compound & symmetry & experiment & functional & remark & ΔE$_f$ [eV atom⁻¹] \\
\hline
ordered Cd$_{0.2}$Zn$_{0.8}$S$_{0.2}$Te$_{0.8}$ & I-4 & - & r2SCAN & - & -0.62 \\
Mg3CdS4 & P-43m & - & PET-MAD-S 1.6 (machine-learned potential) & - & -1.47 \\
NiSi$_2$ & Pnnm & NiSi2 (CaF2 type, Fm-3m): formation enthalpy -20.7 kcal/mol & HSE06 & - & -0.21 \\
AsCaCu$_2$Si & I4mm & - & LDA & - & -0.54 \\
BGa$_2$InN$_4$ & R3m & - & r2SCAN & doubtful: two programs disagree under PBEsol & -0.27 \\
AlAsHgSe & R3m & - & r2SCAN & - & -0.46 \\
As$_2$Ba$_2$CuLi & P-6m2 & - & r2SCAN & - & -1.04 \\
ordered Mg$_2$Si$_{0.5}$Ge$_{0.5}$O$_4$ & P3m1 & - & r2SCAN-L & - & -2.66 \\
Al$_3$CuGaInS$_8$ & R3m & - & HSE06 & - & -0.97 \\
BiCsTe$_2$ & R-3m & - & LDA & doubtful: it includes the strain energy of another functional's geometry & -0.61 \\
V2S5 & P21/m & - & optB88-vdW & doubtful: it includes the strain energy of another functional's geometry & -0.73 \\
Co$_7$Mn & Fm-3m & - & LDA & doubtful & 0.03 \\
Zr6Cr3CuIr2 & Cmmm & - & SevenNet-0 (machine-learned potential) & - & -0.32 \\
AgHfZr$_2$ & P4/mmm & - & r2SCAN & - & -0.08 \\
AlGa$_6$Sb$_7$ & R3m & - & PET-MAD-S 1.6 (machine-learned potential) & - & -0.24 \\
2H-CuGaO$_2$ & - & - & mBEEF & - & -1.51 \\
Ti4GaC2S & P-6m2 & - & HSE06 & - & -1.17 \\
Ag$_2$BaGa & R-3m & - & SCAN & - & -0.30 \\
Cd$_3$PbSTe$_3$ & P3m1 & - & PBEsol+SOC & doubtful: it includes the strain energy of another functional's geometry & -0.30 \\
PtAg8 & I4/mmm & - & MACE-MPA-0 (machine-learned potential) & - & 0.00 \\
ordered Cd$_{0.2}$Zn$_{0.8}$Se & R3m & - & LDA & doubtful: it includes the strain energy of another functional's geometry & -0.61 \\
C$_2$Hf$_3$N$_4$V$_3$ & P3m1 & - & MACE-MPA-0 (machine-learned potential) & - & -1.15 \\
Mg2GeO4 & P-3m1 & - & PBEsol & - & -2.34 \\
calcite-type CO$_3$Zn & - & formation enthalpy -810.7 kJ/mol (298 K) & PBEsol+D3(BJ) & doubtful: it includes the strain energy of another functional's geometry & -1.50 \\
AlB2-type B$_2$Zr & - & formation enthalpy -78 kcal/mol (C32, 298 K) & RPA@r2SCAN & - & -1.06 \\
AgAlCu & Ama2 & - & WC & doubtful: it includes the strain energy of another functional's geometry & -0.13 \\
K2CaCd2Te4 & C2/m & - & r2SCAN & - & -1.13 \\
InLa & Cmcm & - & LAK & doubtful: it includes the strain energy of another functional's geometry & -0.63 \\
CdPt$_2$Ru & P4/mmm & - & PET-OMAD-S (machine-learned potential) & - & -0.06 \\
ordered PbZn$_2$S$_{2.5}$Se$_{0.5}$ & R3m & - & PBEsol & - & -0.58 \\
MgSiN2 & R3m & - & PET-OMat-S (machine-learned potential) & - & -0.88 \\
KRbLaYTe4 & P2/m & - & PBEsol & - & -1.41 \\